Computed values

Formula & System & Method & Remark & Result \\
\hline
Hf$_{0.25}$Zr$_{0.75}$O$_2$:Mg (Pca2₁, 3.12% cation-site substitution, 1.56% of O sites vacant for charge balance) & zero stress, single Zr$_{24}$Hf$_7$MgO$_{63}$ SQS, single domain, axis 1 ∥ long axis, axis 3 ∥ P (fluorite reference) & DFT-r2SCAN & not checked against measurements & piezoelectric charge coefficient (d33) -1.4 pm/V; piezoelectric charge coefficient (d31) -3.8 pm/V; piezoelectric charge coefficient (d32) -2.8 pm/V; piezoelectric charge coefficient (d15) -3.8 pm/V; piezoelectric charge coefficient (d24) 8.4 pm/V; thin-film piezoelectric coefficient d33,f along c, substrate-clamped -3.35 pm/V \\
polar orthorhombic (Pca21) HfO2 with Ga on 9.38% of the cation sites and V on 9.38% of the cation sites & stress-free, one quasi-random Hf26Ga3V3O64 cell, single domain, axis 1 the long one and 3 along the polarization as counted from fluorite & DFT-r2SCAN & not checked against measurements; uncertain, as one strain is very soft; functionals disagree widely & piezoelectric charge coefficient (d33) -23.2 pm/V \\